Simulation summary

With DD-PBE0 on HSE06 geometries, we obtain for Sb(Si)–N(i) in diamond cubic elemental silicon (charge +1, spin 1/2, about Cs symmetry, nucleus: Sb with 4 Si at 2.57 to 2.67 Å, part of the defect, 3.32 Å from the atom with the most spin) (remark: sensitive to the k-mesh; the isotropic part lacks core polarization) a ¹²¹Sb Fermi contact hyperfine constant of 713 MHz and a ¹²¹Sb dipolar hyperfine coupling T (A∥ = a_iso + 2T) of -24.4 MHz.
With B3LYP-D4/C-PCM, we obtain for the aqueous cleavage of the Si-O bond of Si(OH)-O at a corner of the prism Si6O9, on the edge between its two triangles, whose other corners bear H (a cluster model of SiO2) by F⁻ (associative pathway, 3 additional explicit waters, etchant concentration 1 mol/L) (remark: this method missed its lab check) a ΔG at 25 °C from the lower to the upper of the two points defining the ωB97M-V barrier of 65.4 kJ/mol.
Calculations on a free-standing 0.93 nm diameter [111] nanowire of Pt (Fm-3m) (31 atoms per repeat) with DFT-PBEsol (remark: this method missed its lab check on elements' work functions) yield a work function of 5.43 eV.
With rev-vdW-DF2, we obtain for copper monoxide (P4_2/mmc) (remark: open d shells are described poorly without a U) a maximum phonon frequency without LO-TO splitting of 596 cm-1, a zero-point energy of 0.055 eV atom⁻¹ and a S_vib at 298 K per mole of formula units of 46.0 J/(mol K).
Calculations on interstitial H in amorphous InGaZnO4 of low density (5.53 g/cm³) (mean over sites) with DD-PBE0 + transition-state theory with r2SCAN prefactors (remark: a learned potential made the glass; not checked against measurements; in r2SCAN it would probably ionise first at some sites) yield a log10 rate constant (s⁻¹) at 100 °C for M–H → M′–H transfer over the lowest barrier, q = -1 of 0.6, a log10 rate constant (s⁻¹) at 250 °C for M–H → M′–H transfer over the lowest barrier, q = -1 of 4.2 and a log10 rate constant (s⁻¹) at 400 °C for M–H → M′–H transfer over the lowest barrier, q = -1 of 6.1.
Calculations on an isolated pair of neutral Ge and Br atoms (lowest electronic state found, relative to the separate atoms) with scalar-relativistic LDA (remark: not checked against measurements) yield an interaction potential at an internuclear distance of 0.6 Å of 1007.0 eV, an interaction potential at an internuclear distance of 0.7 Å of 562.9 eV, an interaction potential at an internuclear distance of 0.8 Å of 322.3 eV, an interaction potential at an internuclear distance of 0.9 Å of 194.6 eV, an interaction potential at an internuclear distance of 1 Å of 122.4 eV and an interaction potential at an internuclear distance of 1.1 Å of 78.62 eV.
Calculations on the reaction Cl* + H* → HCl(g) (recombinative desorption) at the two atoms of one dimer (Si-Cl and Si-H) on otherwise clean Si(001)-2×1 with one Ga atom at the nearest like top-layer site not bonded to the site (periodic surface cell, 2.36 nm²) with r2SCAN+rVV10 (remark: not checked against measurements) yield a net reaction energy to the desorbed, separated products of 2.93 eV.
Calculations on a free-standing (011) film of 8 cation layers cut from polar orthorhombic (Pca21) ZrO2 (polar axis c, with 1 HF taken up on each face per 38 Å² cell) with PBEsol on r2SCAN+rVV10 geometries (remark: not checked against measurements; it may have no barrier to the lower form; sensitive to the arrangement of H; only metastable) yield a vacuum level difference between the polar faces (positive minus negative) of -1.64 eV.
With RPBE, we obtain for the hop of a single Rh impurity into an adjacent Al vacancy in aluminium (Fm-3m) (migration path of 2.83 Å, initial-to-final site vector (0, 0.5, 0.5) in crystal coordinates) (remark: not checked against measurements) an activation barrier for the jump of 1.17 eV.
Calculations on the transition state of the gas-phase reaction MoOF4 + Si(OH)2(OSiH3)2 → Mo(OSi(OH)(OSiH3)2)(OH)F4 (singlet path; second reactant: a molecular model of a geminal silanol; surface modeled: silica) with ωB97X-D3(BJ) yield a H···O separation in the bond undergoing cleavage of 1.31 Å, a H-O Mayer bond order (breaking bond) of 0.31, a length of the forming Mo–O bond of 2.04 Å, a MBO of the forming Mo–O bond of 0.69, a length of the forming H–O bond of 1.15 Å and a MBO of the forming H–O bond of 0.56.
With scalar-relativistic MP2, we obtain for the S–Zn pair (neutral atoms, isolated) (head-on approach along the lowest potential curve found, at the stated c.m. energy) (remark: not checked against measurements) a minimum interatomic separation R_min in a collision at 1 eV of 1.634 Å, a minimum interatomic separation R_min in a collision at 3 eV of 1.545 Å, a minimum interatomic separation R_min in a collision at 10 eV of 1.377 Å, a minimum interatomic separation R_min in a collision at 30 eV of 1.163 Å, a minimum interatomic separation R_min in a collision at 100 eV of 0.901 Å and a minimum interatomic separation R_min in a collision at 300 eV of 0.693 Å.
Calculations on F on O's site in amorphous Ga-Zn oxide (Ga:Zn = 5:1) (at an O site originally bonded to Ga at 1.85 Å, Ga at 1.85 Å, Ga at 1.89 Å, Fermi level at the conduction band minimum, against ½F2 and ½O2) with hybrid DFT (HSE06) (remark: a learned potential made the glass; not checked against measurements; one site in one model; a lower form of another sort isn't counted) yield a formation energy in charge state +1 of 0.89 eV.
Calculations on the aqueous-phase F⁻ attack that cleaves the Si–N bond of the SiN_x model cluster Si(OH)3-NHSiF3 (associative pathway, 3 additional explicit waters, etchant concentration 1 mol/L) with ωB97M-V/SMD//B3LYP-D4 (remark: this method missed its lab check) yield a complexation free energy at 25 °C (reactant complex minus separated reactants) of 8.6 kJ/mol, a relative Gibbs energy of TS1 (Si-F formation, 25 °C, separated reactants taken as zero) of 64.3 kJ/mol, a Gibbs energy of the addition intermediate at 25 °C measured from the isolated reactants of 8.6 kJ/mol, a free energy of the second transition state (Si–N bond breaking) relative to the isolated reactants at 25 °C of 67.9 kJ/mol and a product-complex free energy at 25 °C, referenced to the free reactants of 4.8 kJ/mol.
With r2SCAN+rVV10, we obtain for the etch step (*O)3SiF + PF5(g) → (*O)2SiF2 + *OPF4 (PF5 breaking the Si-O back bond) on hydroxylated α-cristobalite SiO2(101) (4.9 OH/nm², single silanols) (supercell cross-section 1.63 nm²) (remark: not checked against measurements) an adsorption energy ΔE_ads of the unreacted species (more negative = more strongly bound) of -0.32 eV, an energy of reaction (infinitely separated reactants to product) of 0.40 eV and a reaction energy at the most favourable site found (product relative to separated reactants) of 0.32 eV.
With DFT-PBEsol, we obtain for the band of the bend of CH bonded to three C (mixed with the motion of the slab's own bonds; 8 modes per cell) at the reacting site after the step C-H* + MoO2Cl2 → C-MoO2Cl* + HCl on (111)-oriented diamond with hydrogen termination (one H per topmost C) (supercell cross-section 0.9 nm²) (remark: not checked against measurements; the product may have lower forms; rough, from few k-points) an IR intensity per cell summed over both in-plane directions of 21 km/mol.
With PBEsol on r2SCAN geometries, we obtain for the coherent twin boundary on (111) in Au (Fm-3m) (under 3% tensile strain along the plane's normal, counting the work against that constant stress) (remark: not checked against measurements) a fault energy per unit area of 8.1 mJ/m².
Calculations on IrF4 adsorbed on the Ir(211) surface with detailed balance with unit sticking on rev-vdW-DF2 (remark: this method missed its lab check on binding energies; some starts fell apart, so it may be short-lived) yield a log10(k_des/s⁻¹) at 200 °C of -17.3, a log10(k_des/s⁻¹) at 300 °C of -11.4 and a log10(k_des/s⁻¹) at 400 °C of -7.3.
With rev-vdW-DF2, we obtain for NH3* dissociation to NH2* + H* at the (110) surface of tungsten (remark: this method missed its lab check) an E_a from the adsorbed reactant of 0.86 eV and an apparent activation energy relative to the gas-phase reactant of -0.35 eV.
With r2SCAN+rVV10, we obtain for initially bare NiAl(110), after adsorbing 4.3 O per nm² (0.92 nm² cell) a N_broken (back bonds, per cell) of 0.0.
Calculations on an unsupported 1.3-nm-thick nanosheet with (100) faces, made of titanium monosilicide (Pnma) (16 atomic layers thick, terminated on each side by Ti 0.86 Å above the next Si plane before relaxation, current in the [001] direction at 300 K) with PBEsol on rescaled r2SCAN geometries (remark: not checked against measurements; very sensitive to the Fermi level) yield a ballistic electrical conductance per unit width with a rigid -0.2 eV shift of the Fermi level of 5.55 G₀/nm, a ballistic electrical conductance per unit width with a rigid -0.1 eV shift of the Fermi level of 5.55 G₀/nm, a ballistic electrical conductance per unit width with a rigid +0.1 eV shift of the Fermi level of 4.73 G₀/nm and a ballistic electrical conductance per unit width with a rigid +0.2 eV shift of the Fermi level of 6.39 G₀/nm.
Calculations on the gas-phase dissociation BMe2(AsH3) → BMe2 + AsH3 with r2SCAN-D4//ωB97X-D3(BJ) (remark: not checked against measurements; the neutral has a lower form) yield a dissociation energy at 0 K of 0.55 eV.
With ωB97M-V//r2SCAN+rVV10, we obtain for the reaction Cl* + H* → HCl(g) (recombinative desorption) at the two atoms of one dimer (Si-Cl and Si-H) on otherwise H-covered Si0.5Ge0.5(001)-2×1 (2.46 nm² cell) (remark: r2SCAN+rVV10 missed its lab check on barriers; no saddle was found; one random arrangement of the alloy) an activation energy of 3.15 eV.
Calculations on the reaction SiF2N(CH3)2* → N(CH3)2* + SiF2* on Si-terminated IrSi(011) (axes b < a < c) with rev-vdW-DF2 yield a stretched N-Si bond length in the TS geometry (bond breaking) of 2.73 Å, a modulus of the imaginary harmonic frequency of the transition structure on a rigid slab of 101 cm-1, a q_Bader(ads) at the TS of -0.09 e and a ZPVE correction to the forward barrier height of -0.06 eV.
With HSE06 on r2SCAN geometries, we obtain for a Ga atom (neighbours O at 1.90, 1.90, 1.92, 1.99 and 2.00 Å; nearest metal Ga at 2.84 Å; 3.65 Å from the defect) at an O vacancy (charge +1; the missing O was bonded to 3 Ga; nearest metals Ga at 1.7 Å, Ga at 2.1 Å, Ga at 2.4 Å, Ga at 2.6 Å and Ga at 3.3 Å) in Ga2O3 in the amorphous state (remark: not checked against measurements; a learned potential made the glass; this method's Ga and In couplings were 30 to 70% too small in two measured radicals; the isotropic part lacks core polarization; this form is never the stable one in HSE06) a ⁶⁹Ga Fermi-contact hyperfine constant of 31.4 MHz, a smallest-magnitude principal value of the ⁶⁹Ga hyperfine tensor of 29.9 MHz, a principal ⁶⁹Ga hyperfine coupling constant of intermediate magnitude of 30.3 MHz and a ⁶⁹Ga hyperfine principal value (largest in magnitude) of 34.1 MHz.